{"formula": "CuZnP", "sg": "R3m", "xc": "DFT (r2SCAN)", "states at the Fermi level per eV per atom of its element (Cu 3d)": 0.036, "states at the Fermi level per eV per atom of its element (Zn 3d)": 0.003, "states at the Fermi level per eV per atom of its element (P 3p)": 0.097}
{"formula": "HfZr₂CoCu₂Al₃", "sg": "Amm2", "xc": "DFT (r2SCAN)", "states at the Fermi level per eV per atom of its element (Hf 5d)": 1.09, "states at the Fermi level per eV per atom of its element (Zr 4d)": 1.02, "states at the Fermi level per eV per atom of its element (Co 3d)": 0.96, "states at the Fermi level per eV per atom of its element (Cu 3d)": 0.19, "states at the Fermi level per eV per atom of its element (Al 3p)": 0.38}
{"formula": "Gd₃Ru₂Ge₃", "sg": "Cmcm", "xc": "DFT (r2SCAN)", "states at the Fermi level per eV per atom of its element (Gd 5d)": 0.45, "states at the Fermi level per eV per atom of its element (Gd 4f)": 0.028, "states at the Fermi level per eV per atom of its element (Ru 4d)": 0.58, "states at the Fermi level per eV per atom of its element (Ge 4s)": 0.022, "states at the Fermi level per eV per atom of its element (Ge 4p)": 0.20}
{"formula": "FeCoB", "sg": "Pnma", "xc": "DFT (r2SCAN)", "states at the Fermi level per eV per atom of its element (Fe 3d)": 0.48, "states at the Fermi level per eV per atom of its element (Co 3d)": 0.56, "states at the Fermi level per eV per atom of its element (B 2p)": 0.14}
{"formula": "NiAu₂GaO₄", "sg": "P3̄m1", "xc": "r²SCAN+U", "states at the Fermi level per eV per atom of its element (Ni 3d)": 0.31, "states at the Fermi level per eV per atom of its element (Au 5d)": 0.48, "states at the Fermi level per eV per atom of its element (Ga 4s)": 0.00, "states at the Fermi level per eV per atom of its element (Ga 4p)": 0.002, "states at the Fermi level per eV per atom of its element (O 2p)": 0.25}
{"formula": "ScMgIr4", "sg": "F-43m", "xc": "DFT (r2SCAN)", "states at the Fermi level per eV per atom of its element (Sc 3d)": 0.48, "states at the Fermi level per eV per atom of its element (Ir 5d)": 1.07}
{"formula": "ScMgPd4Ga2", "sg": "P4/mmm", "xc": "DFT (r2SCAN)", "states at the Fermi level per eV per atom of its element (Sc 3d)": 0.62, "states at the Fermi level per eV per atom of its element (Pd 4d)": 0.28, "states at the Fermi level per eV per atom of its element (Ga 4s)": 0.076, "states at the Fermi level per eV per atom of its element (Ga 4p)": 0.63}
{"formula": "ZrAt₂Br", "sg": "Cmcm", "xc": "r²SCAN+rVV10", "states at the Fermi level per eV per atom of its element (Zr 4d)": 0.77, "states at the Fermi level per eV per atom of its element (At 6p)": 0.073, "states at the Fermi level per eV per atom of its element (Br 4p)": 0.043}